Simulation summary

SG4 gives Pt7Ag4 (C2/m) (remark: doubtful: it includes the strain energy of another functional's geometry) a formation energy of 0.00 eV per atom.

DFT (r2SCAN) gives Ba3O2 (I41md) a formation energy of -2.20 eV per atom.

DFT (r2SCAN) predicts that Na2TlPO4 (I-42m) has a formation energy of -2.16 eV per atom.

hybrid DFT (HSE06) predicts that PbSnSe2 (Cmmm) (remark: doubtful: it includes the strain energy of another functional's geometry) has a formation energy of -0.50 eV per atom.

rev-vdW-DF2 predicts that ordered P2Se0.5S2.5 (P1) (remark: doubtful: it relaxed to a cell whose proportions differ from the given one's by over 8%) has a formation energy of -0.21 eV per atom.

DFT (r2SCAN) gives ZrNbIr10 (C2/m) a formation energy of -0.44 eV per atom.

DFT (PBEsol) gives HfZrCoSi2 (I-4m2) a formation energy of -0.53 eV per atom.

optB88-vdW predicts that Mo2Ru3Co2 (P3m1) (remark: doubtful: it includes the strain energy of another functional's geometry) has a formation energy of 0.15 eV per atom.

PET-OMat-S (machine-learned potential) gives TiPtGe2 (Pmc21) a formation energy of -0.46 eV per atom.

AM05 predicts that Ni3Fe3Cu2 (Cmmm) (remark: doubtful: it includes the strain energy of another functional's geometry) has a formation energy of 0.05 eV per atom.

DFT (r2SCAN) gives Ga4Al4N7As (Cm) a formation energy of -0.83 eV per atom.

r2SCAN+D3(BJ) predicts that Ti2PS2 (R-3m) has a formation energy of -1.46 eV per atom.

DFT-LDA predicts that Sc3S4 (Cmmm) has a formation energy of -2.18 eV per atom.

OFR2 gives Sc2Cu4Ni2Ge (C2/m) (remark: doubtful: it includes the strain energy of another functional's geometry) a formation energy of -0.33 eV per atom.

PET-OMat-S (machine-learned potential) predicts that Ti4Rh2Pt2CuAg3Al4 (I-42m) has a formation energy of -0.57 eV per atom.

hybrid DFT (HSE06) predicts that Sr3Bi2O (Cmcm) (remark: doubtful: it includes the strain energy of another functional's geometry) has a formation energy of -1.53 eV per atom.